Crystal & Space group & System & Functional & Remark & Result \\
\hline
orthorhombic YPtAlGe & Cmcm, orthorhombic & (001) biaxial strain, ε = -3% & BEEF-vdW & - & near-Fermi-level density of states (DOS, window half-width ≈ 0.2 eV) 0.456 states/eV per atom; strain energy 18.51 meV atom⁻¹; average of the two in-plane principal stresses (tension taken as positive) -5.184 GPa \\
C18H12N2Se2 & P-1 & - & rVV10 & - & volumetric mass density 1.910 g cm⁻³; mean nearest-neighbour distance 1.200 Å; a 3.660 Å; length of lattice vector b 7.931 Å; cell length c 12.81 Å; mean radius of the first coordination shell around the selenium site 1.851 Å \\
In3Al3P4As2 & P3m1 & +1% biaxial strain in the (0001) plane & DFT-r2SCAN & doubtful & electron band mass 0.12 m_0 \\
monoclinic Sc$_2$CoNiZn$_2$ & C2/m, monoclinic & - & TPSS & doubtful: it includes the strain energy of another functional's geometry & total energy with respect to the Pmma-ordered phase -5.903 meV atom⁻¹ \\